{"compound": "α-cristobalite SiO2(101) with 4.9 single silanols per nm²", "system": "band of the Si-O stretch of O bonded to Hf and Si (one mode per cell) at the reacting site before the step O-Hf(C5H5)(NMe2)(OH)* + H2O → O-Hf(C5H5)(OH)2* + HNMe2 (earlier: HfCp(NMe2)3 binds at O-H and loses NMe2 as HNMe2, then H2O replaces the grafted group's NMe2 with OH, releasing HNMe2), 1.6 nm² cell", "method": "r²SCAN+rVV10", "remark": "not checked against measurements", "infrared intensity (per cell, field normal to the surface) [km/mol]": 190}